With HSE06 hybrid DFT, we obtain for a neutral Ti monovacancy (V_Ti) (next to 2 Al, 2 Mo and 8 Ti) in monoclinic Ti4MoAl3 in Cm (32-atom cell, from the pure elements) (remark: doubtful: it includes the strain energy of another functional's geometry) an energy of formation of 2.83 eV.

Calculations on the neutral C self-interstitial (C_i) in trigonal Hf3TaAl2C2 in P3m1 (32-atom cell, from the pure elements) with optB86b-vdW (remark: doubtful: it includes the strain energy of another functional's geometry) yield an energy of formation of 0.89 eV.